DFT results

the gas-phase dissociative ionization e⁻ + TaMeCl2 → TaCl2⁺ + CH3 + 2 e⁻ by ωB97M-V//ωB97X-D3(BJ) (remark: not checked against measurements; a ground state's spin is unsure) -> thermochemical threshold Eth(0 K) 10.83 eV
gas-phase DEA pathway of Ta(OH)₃ with Ta(OH)₂⁻ as the ionic fragment and OH as the neutral fragment by PBE0-D3(BJ)//ωB97X-D3(BJ) (remark: not checked against measurements) -> thermochemical threshold Eth(0 K) 4.73 eV
gas-phase dissociative ionization e⁻ + Si(allyl)H3 → SiH3 + allyl⁺ + 2 e⁻ by ωB97M-V//ωB97X-D3(BJ) (remark: not checked against measurements) -> thermochemical threshold Eth(0 K) 11.11 eV
gas-phase ion-pair dissociation e⁻ + TiCl(NH₂) → Ti(NH₂)⁺ + Cl⁻ + e⁻ by PBE0-D3(BJ)//ωB97X-D3(BJ) (remark: not checked against measurements) -> thermochemical threshold Eth(0 K) 7.78 eV
gas-phase ion-pair dissociation e⁻ + NSi₂H₆ → SiH₃NSiH₂⁺ + H⁻ + e⁻, parent molecule: disilylaminyl radical by CCSD(T)//ωB97X-D3(BJ) (remark: not checked against measurements) -> thermochemical threshold Eth(0 K) 9.88 eV
gas-phase ion-pair dissociation e⁻ + GeH₂F → GeHF⁺ + H⁻ + e⁻ by B2GP-PLYP-D3(BJ)//ωB97X-D3(BJ) (remark: not checked against measurements) -> thermochemical threshold Eth(0 K) 10.98 eV
gas-phase ion-pair formation e⁻ + Mo(NtBu)2Br2 → Mo(NtBu)Br2⁻ + NtBu⁺ (rearranged) + e⁻ by ωB97M-V//ωB97X-D3(BJ) (remark: not checked against measurements; the double hybrid and the other functionals disagree; a ground state's spin is unsure) -> thermochemical threshold Eth(0 K) 8.49 eV
gas-phase dissociative electron attachment e⁻ + SeHMe → SeMe⁻ + H by B2GP-PLYP-D3(BJ)//ωB97X-D3(BJ) (remark: not checked against measurements) -> thermochemical threshold Eth(0 K) 1.42 eV
the gas-phase dissociative ionization e⁻ + CF3OCHF2 → CF3O + CHF2⁺ + 2 e⁻, parent molecule: difluoromethyl trifluoromethyl ether by r²SCAN-D4//ωB97X-D3(BJ) -> thermochemical threshold Eth(0 K) 13.00 eV
the gas-phase dissociative electron attachment e⁻ + MoHCl3 → MoCl3⁻ + H by r²SCAN-D4//ωB97X-D3(BJ) (remark: not checked against measurements) -> thermochemical threshold Eth(0 K) 0.19 eV
the gas-phase dissociative electron attachment e⁻ + AlCl(NH3) → Al(NH3)⁻ (as loosely held pieces) + Cl by r²SCAN-D4//ωB97X-D3(BJ) (remark: not checked against measurements) -> thermochemical threshold Eth(0 K) 4.84 eV
SeH⁻ formation by electron attachment to gas-phase SeHCl with loss of a neutral chlorine atom by CCSD(T)//ωB97X-D3(BJ) (remark: not checked against measurements) -> thermochemical threshold Eth(0 K) 0.33 eV
neutral loss of OH on electron ionization of gaseous HfF(OH)₃ (products: HfF(OH)₂⁺ + OH + 2 e⁻) by PBE0-D3(BJ)//ωB97X-D3(BJ) (remark: not checked against measurements) -> thermochemical threshold Eth(0 K) 12.43 eV
gas-phase dissociative electron attachment e⁻ + BMeCl → BCl⁻ + CH3 by PBE0-D3(BJ)//ωB97X-D3(BJ) (remark: not checked against measurements) -> thermochemical threshold Eth(0 K) 2.92 eV
the gas-phase ion-pair formation e⁻ + SbH2(NHMe) → SbH2⁻ + NHMe⁺ (rearranged) + e⁻ by B2GP-PLYP-D3(BJ)//ωB97X-D3(BJ) (remark: not checked against measurements) -> thermochemical threshold Eth(0 K) 7.01 eV
HfO⁻ formation by electron attachment to gas-phase HfOBr with loss of a neutral bromine atom by B2GP-PLYP-D3(BJ)//ωB97X-D3(BJ) (remark: not checked against measurements; includes a large, rough spin-orbit shift) -> thermochemical threshold Eth(0 K) 3.19 eV
gas-phase ion-pair formation e⁻ + Ga(NHMe) → Ga⁺ + NHMe⁻ + e⁻ by PBE0-D3(BJ)//ωB97X-D3(BJ) (remark: not checked against measurements) -> thermochemical threshold Eth(0 K) 9.00 eV
the gas-phase dissociative ionization e⁻ + SiMe2(NEtMe) → SiMe2⁺ + NEtMe + 2 e⁻ by PBE0-D3(BJ)//ωB97X-D3(BJ) (remark: not checked against measurements) -> thermochemical threshold Eth(0 K) 10.50 eV
the gas-phase dissociative electron attachment e⁻ + HfCl(OH)3 → Hf(OH)3 + Cl⁻ by ωB97M-V//ωB97X-D3(BJ) (remark: not checked against measurements) -> thermochemical threshold Eth(0 K) 1.83 eV
the gas-phase ion-pair formation e⁻ + RhCp(CO)(NMe3) → RhCp(NMe3)⁻ + CO⁺ + e⁻ by ωB97M-V//ωB97X-D3(BJ) (remark: not checked against measurements; the double hybrid and the other functionals disagree; a ground state's spin is unsure) -> thermochemical threshold Eth(0 K) 16.30 eV
gas-phase ion-pair formation e⁻ + Ge(CH2Ph)Cl3 → GeCl3⁻ + CH2Ph⁺ + e⁻ by ωB97M-V//ωB97X-D3(BJ) (remark: not checked against measurements) -> thermochemical threshold Eth(0 K) 6.14 eV
reaction BH₃(AsH₃)(g) + e⁻ → BH₂(AsH₃)(g) + H⁻(g) by PBE0-D3(BJ)//ωB97X-D3(BJ) (remark: not checked against measurements) -> thermochemical threshold Eth(0 K) 3.31 eV
gas-phase EI fragmentation B(NH₃) + e⁻ → [NH₃]⁺ + B + 2e⁻ by B2GP-PLYP-D3(BJ)//ωB97X-D3(BJ) (remark: not checked against measurements; the neutral has a lower form) -> thermochemical threshold Eth(0 K) 10.56 eV
electron-induced cleavage of a free Ru(CO)₄(N₂) molecule into neutral Ru(CO)₃(N₂), the CO⁺ fragment ion and 2 outgoing electrons by ωB97M-V//ωB97X-D3(BJ) (remark: not checked against measurements) -> thermochemical threshold Eth(0 K) 15.32 eV
the gas-phase dissociative electron attachment e⁻ + HfBr(NMe2) → HfBr⁻ + NMe2 by r²SCAN-D4//ωB97X-D3(BJ) (remark: not checked against measurements; the spin-orbit correction may lower a closed shell slightly too much) -> thermochemical threshold Eth(0 K) 3.31 eV
gas-phase dissociative electron attachment e⁻ + GeCl2(OMe2) → GeCl2⁻ + Me2O by ωB97M-V//ωB97X-D3(BJ) (remark: not checked against measurements) -> thermochemical threshold Eth(0 K) -0.74 eV
gas-phase electron-impact dissociative ionization H₂S + e⁻ → H⁺ + SH + 2e⁻ by ωB97M-V//ωB97X-D3(BJ) (remark: not checked against measurements) -> thermochemical threshold Eth(0 K) 17.31 eV
electron-induced fragmentation of a free P(SiH₃) molecule into a singly charged phosphorus cation, neutral SiH₃ and 2 outgoing electrons by PBE0-D3(BJ)//ωB97X-D3(BJ) (remark: not checked against measurements) -> thermochemical threshold Eth(0 K) 13.21 eV
the gas-phase dissociative ionization e⁻ + Ta(O)Me → TaMe + O⁺ + 2 e⁻ by CCSD(T)//ωB97X-D3(BJ) (remark: not checked against measurements) -> thermochemical threshold Eth(0 K) 21.53 eV
gas-phase DI channel e⁻ + P(O)H₂ → 2e⁻ + PH₂⁺ + O by PBE0-D3(BJ)//ωB97X-D3(BJ) (remark: not checked against measurements) -> thermochemical threshold Eth(0 K) 14.59 eV
the gas-phase ion-pair formation e⁻ + CF2Cl2 → CFCl2⁺ + F⁻ + e⁻ by ωB97M-V//ωB97X-D3(BJ) (remark: not checked against measurements) -> thermochemical threshold Eth(0 K) 9.70 eV
gas-phase dissociative electron attachment e⁻ + P(OH)3 → P(OH)2⁻ (as loosely held pieces) + OH by ωB97M-V//ωB97X-D3(BJ) (remark: not checked against measurements; a ground state's spin is unsure) -> thermochemical threshold Eth(0 K) 4.01 eV